vitreous InGaZnO4, reaction Ga-O + H2O → Ga-OH + H-O of one molecule with one Ga-O bond, for one 1.91 Å Ga–O bond chosen for a low-energy transition state, attacked Ga bonded to 5 O, leaving O bonded to 2 Ga and 1 In at 104° and 105° to that bond by r2SCAN+rVV10 (remark: a learned potential made the glass) -> theoretical gap of the cell at Γ (before the molecule comes) 1.43 eV, theoretical gap of the cell at Γ (with the molecule beside it, before it reacts) 1.52 eV, theoretical gap of the cell at Γ (in the product) 1.53 eV